crystal	symmetry	functional	result
rhombohedral Ag₂HfBr₆	R-3	r²SCAN+rVV10	Ag 4d orbital occupancy per atom 9.9; silver 4d band centre (filled states only, valence band top at zero) -1.98 eV; Hf 5d orbital occupancy per atom 2.5; Br 4p orbital occupancy per atom 5.4; bromine 4p band centre (filled states only, valence band top at zero) -2.25 eV
tetragonal Ni₆GaGe	P4/mmm	DFT (r2SCAN)	Ge 4s orbital occupancy per atom 1.5; EF-referenced center of mass of the occupied Ge 4s partial DOS -9.71 eV; Ge 4p orbital occupancy per atom 3.0; EF-referenced center of mass of the occupied Ge 4p partial DOS -4.94 eV
triclinic C₈H₁₄Cl₄O₅Sn₂	P-1	r²SCAN+rVV10	C 2p orbital occupancy per atom 2.9; carbon 2p band centre (filled states only, valence band top at zero) -4.01 eV; O 2p orbital occupancy per atom 4.8; oxygen 2p band centre (filled states only, valence band top at zero) -2.90 eV; Cl 3p orbital occupancy per atom 5.1; chlorine 3p band centre (filled states only, valence band top at zero) -2.33 eV
Ce2Zn3Ge6	Cmcm	DFT (r2SCAN)	Ge 4s orbital occupancy per atom 1.4; EF-referenced center of mass of the occupied Ge 4s partial DOS -8.78 eV; Ge 4p orbital occupancy per atom 3.0; EF-referenced center of mass of the occupied Ge 4p partial DOS -3.25 eV
tetragonal CaPdAu₅	I-4m2	DFT (r2SCAN)	Pd 4d orbital occupancy per atom 9.5; EF-referenced center of mass of the occupied Pd 4d partial DOS -2.40 eV; Au 5d orbital occupancy per atom 9.8; EF-referenced center of mass of the occupied Au 5d partial DOS -4.43 eV
orthorhombic RhAuAl₂	Amm2	DFT (r2SCAN)	Rh 4d orbital occupancy per atom 8.5; EF-referenced center of mass of the occupied Rh 4d partial DOS -3.46 eV; Au 5d orbital occupancy per atom 9.6; EF-referenced center of mass of the occupied Au 5d partial DOS -5.67 eV; Al 3p orbital occupancy per atom 2.2; EF-referenced center of mass of the occupied Al 3p partial DOS -4.59 eV
orthorhombic Ba₂Rh₅Ga₄	Fmmm	DFT (r2SCAN)	Ga 4p orbital occupancy per atom 2.1; EF-referenced center of mass of the occupied Ga 4p partial DOS -2.76 eV
lammerite-β (Cu₃(AsO₄)₂)	P2₁/c	r²SCAN+U	O 2p orbital occupancy per atom 5.1; oxygen 2p band centre (filled states only, valence band top at zero) -2.83 eV
rhombohedral BiNi₂SnO₆	R3	r²SCAN+U	Bi 6s orbital occupancy per atom 1.5; bismuth 6s band centre (filled states only, valence band top at zero) -8.87 eV; Bi 6p orbital occupancy per atom 1.2; bismuth 6p band centre (filled states only, valence band top at zero) -4.92 eV; Ni 3d orbital occupancy per atom 8.2; nickel 3d band centre (filled states only, valence band top at zero) -3.21 eV
tetragonal PuIr₂Si₂	P4/nmm	DFT (r2SCAN)	Pu 6d orbital occupancy per atom 2.6; EF-referenced center of mass of the occupied Pu 6d partial DOS -3.70 eV; Pu 5f orbital occupancy per atom 5.3; EF-referenced center of mass of the occupied Pu 5f partial DOS -1.25 eV; Ir 5d orbital occupancy per atom 8.0; EF-referenced center of mass of the occupied Ir 5d partial DOS -3.52 eV
Na4EuGe2Te6	C2	r²SCAN+rVV10	Eu 5d orbital occupancy per atom 1.4; Eu 4f orbital occupancy per atom 6.9; europium 4f band centre (filled states only, valence band top at zero) -0.04 eV; Ge 4s orbital occupancy per atom 1.4; germanium 4s band centre (filled states only, valence band top at zero) -10.04 eV; Ge 4p orbital occupancy per atom 2.5
monoclinic K(H₂SeO₃)(HSeO₃)	P2₁/c	r²SCAN+rVV10	K 3p orbital occupancy per atom 6.0; potassium 3p band centre (filled states only, valence band top at zero) -10.85 eV; H 1s orbital occupancy per atom 0.4; hydrogen 1s band centre (filled states only, valence band top at zero) -6.66 eV; Se 4p orbital occupancy per atom 2.2; selenium 4p band centre (filled states only, valence band top at zero) -4.56 eV
CsKPbO3	Cmcm	DFT (r2SCAN)	Cs 5p orbital occupancy per atom 5.9; cesium 5p band centre (filled states only, valence band top at zero) -7.38 eV; K 3p orbital occupancy per atom 6.0; potassium 3p band centre (filled states only, valence band top at zero) -11.67 eV; Pb 6s orbital occupancy per atom 1.0; lead 6s band centre (filled states only, valence band top at zero) -6.24 eV
Ag5Au4Al	P-1	DFT (r2SCAN)	Ag 4d orbital occupancy per atom 9.9; EF-referenced center of mass of the occupied Ag 4d partial DOS -4.83 eV; Au 5d orbital occupancy per atom 9.7; EF-referenced center of mass of the occupied Au 5d partial DOS -4.61 eV; Al 3p orbital occupancy per atom 2.6; EF-referenced center of mass of the occupied Al 3p partial DOS -3.96 eV
monoclinic MnFeCo₂Ga₄	C2/m	DFT (r2SCAN)	Mn 3d orbital occupancy per atom 5.7; EF-referenced center of mass of the occupied Mn 3d partial DOS -2.84 eV; Fe 3d orbital occupancy per atom 6.7; EF-referenced center of mass of the occupied Fe 3d partial DOS -2.97 eV; Co 3d orbital occupancy per atom 7.9; EF-referenced center of mass of the occupied Co 3d partial DOS -2.28 eV
monoclinic Bi₂O(PO₄)	C2/c	DFT (r2SCAN)	Bi 6s orbital occupancy per atom 1.8; bismuth 6s band centre (filled states only, valence band top at zero) -9.50 eV; Bi 6p orbital occupancy per atom 1.6; bismuth 6p band centre (filled states only, valence band top at zero) -3.96 eV; P 3p orbital occupancy per atom 1.0; phosphorus 3p band centre (filled states only, valence band top at zero) -6.56 eV
La4GeSiSe2	Imma	r²SCAN+rVV10	La 5d orbital occupancy per atom 2.0; La 4f orbital occupancy per atom 0.1; EF-referenced center of mass of the occupied La 4f partial DOS -1.35 eV; Ge 4s orbital occupancy per atom 1.4; EF-referenced center of mass of the occupied Ge 4s partial DOS -7.11 eV; Ge 4p orbital occupancy per atom 3.1
monoclinic Fe₁₃Ga₉	C2/m	DFT (r2SCAN)	Fe 3d orbital occupancy per atom 6.7; EF-referenced center of mass of the occupied Fe 3d partial DOS -2.80 eV; Ga 4s orbital occupancy per atom 1.2; EF-referenced center of mass of the occupied Ga 4s partial DOS -7.16 eV; Ga 4p orbital occupancy per atom 2.5; EF-referenced center of mass of the occupied Ga 4p partial DOS -3.82 eV
rhombohedral Ni₃Pt₂	R-3m	DFT (r2SCAN)	Ni 3d orbital occupancy per atom 8.7; EF-referenced center of mass of the occupied Ni 3d partial DOS -2.16 eV; Pt 5d orbital occupancy per atom 9.0; EF-referenced center of mass of the occupied Pt 5d partial DOS -4.00 eV
monoclinic BaSrPuN₃	C2/c	DFT (r2SCAN)	N 2p orbital occupancy per atom 4.1; nitrogen 2p band centre (filled states only, valence band top at zero) -2.08 eV
orthorhombic ZnInCrS₄	Imma	DFT (r2SCAN)	Zn 3d orbital occupancy per atom 10; zinc 3d band centre (filled states only, valence band top at zero) -6.45 eV; In 5s orbital occupancy per atom 0.9; indium 5s band centre (filled states only, valence band top at zero) -6.35 eV; In 5p orbital occupancy per atom 1.6; Cr 3d orbital occupancy per atom 4.6
tetragonal Ca₂Ni₃PtGe₄	P-4m2	DFT (r2SCAN)	Ni 3d orbital occupancy per atom 8.9; EF-referenced center of mass of the occupied Ni 3d partial DOS -2.15 eV; Pt 5d orbital occupancy per atom 9.0; EF-referenced center of mass of the occupied Pt 5d partial DOS -4.13 eV; Ge 4s orbital occupancy per atom 1.5; EF-referenced center of mass of the occupied Ge 4s partial DOS -9.06 eV
Heusler YPd₂In	-	DFT (r2SCAN)	Y 4d orbital occupancy per atom 2.0; EF-referenced center of mass of the occupied Y 4d partial DOS -2.75 eV; Pd 4d orbital occupancy per atom 9.3; EF-referenced center of mass of the occupied Pd 4d partial DOS -3.16 eV; In 5s orbital occupancy per atom 1.1; EF-referenced center of mass of the occupied In 5s partial DOS -5.99 eV
orthorhombic ScHf₂Sb	Cmcm	DFT (r2SCAN)	Sb 5p orbital occupancy per atom 3.9; EF-referenced center of mass of the occupied Sb 5p partial DOS -3.43 eV
PdPt3S4	P42/m	DFT (r2SCAN)	Pd 4d orbital occupancy per atom 8.9; palladium 4d band centre (filled states only, valence band top at zero) -2.73 eV; Pt 5d orbital occupancy per atom 8.7; platinum 5d band centre (filled states only, valence band top at zero) -2.95 eV; S 3p orbital occupancy per atom 4.4; sulfur 3p band centre (filled states only, valence band top at zero) -4.65 eV
monoclinic Y₄PTeSe₂	P2/m	r²SCAN+rVV10	Y 4d orbital occupancy per atom 2.1; P 3p orbital occupancy per atom 3.9; EF-referenced center of mass of the occupied P 3p partial DOS -3.54 eV; Te 5s orbital occupancy per atom 1.6; EF-referenced center of mass of the occupied Te 5s partial DOS -12.88 eV; Te 5p orbital occupancy per atom 4.5
hexagonal CsSmS₂	P6₃/mmc	r²SCAN+rVV10	Cs 5p orbital occupancy per atom 6.0; cesium 5p band centre (filled states only, valence band top at zero) -7.79 eV; Sm 5d orbital occupancy per atom 1.8; S 3p orbital occupancy per atom 4.9; sulfur 3p band centre (filled states only, valence band top at zero) -1.22 eV
tetragonal SmNi₂Ge₂	I4/mmm	DFT (r2SCAN)	Ge 4p orbital occupancy per atom 3.1; EF-referenced center of mass of the occupied Ge 4p partial DOS -3.44 eV
tetragonal CePaN₂Se	I4mm	DFT (r2SCAN)	Pa 5f orbital occupancy per atom 1.5; EF-referenced center of mass of the occupied Pa 5f partial DOS -3.12 eV; N 2p orbital occupancy per atom 3.7; EF-referenced center of mass of the occupied N 2p partial DOS -3.84 eV; Se 4p orbital occupancy per atom 4.6; EF-referenced center of mass of the occupied Se 4p partial DOS -3.43 eV
NaSn(HPO4)F	Pnma	r²SCAN+rVV10	Sn 5s orbital occupancy per atom 1.6; tin 5s band centre (filled states only, valence band top at zero) -3.51 eV; Sn 5p orbital occupancy per atom 1.1; tin 5p band centre (filled states only, valence band top at zero) -3.21 eV; H 1s orbital occupancy per atom 0.3; hydrogen 1s band centre (filled states only, valence band top at zero) -8.93 eV
monoclinic Rh₈Pt₂Al	C2/m	DFT (r2SCAN)	Rh 4d orbital occupancy per atom 8.2; EF-referenced center of mass of the occupied Rh 4d partial DOS -2.92 eV; Pt 5d orbital occupancy per atom 8.8; EF-referenced center of mass of the occupied Pt 5d partial DOS -3.85 eV; Al 3p orbital occupancy per atom 2.1; EF-referenced center of mass of the occupied Al 3p partial DOS -4.08 eV
triclinic C₁₂H₁₃CdCl₂N₅	P-1	r²SCAN+rVV10	H 1s orbital occupancy per atom 0.7; hydrogen 1s band centre (filled states only, valence band top at zero) -5.45 eV; Cl 3p orbital occupancy per atom 5.7; chlorine 3p band centre (filled states only, valence band top at zero) -1.30 eV